Computed values

formula	system	functional	remark	defect formation energy at the boundary minus that of the same defect in bulk TiSi2 [eV]
diffusion of the interstitial C along the coincidence interface of C54 TiSi2(001) with N-terminated wurtzite AlN(000-1)	supercell of 4:9 surface unit cells, 0.1° in-plane rotation, 2.5% and 1.9% strain applied to AlN, indexed with a < b < c	PBEsol	the same calculation in r2SCAN missed its lab check; an idealized interface	-2.16
diffusion of the pair of substitutional Sn and a vacancy on Si sites along the (131) twin boundary in C54 TiSi2	a shortest, c longest	PBEsol	not checked against measurements	-1.50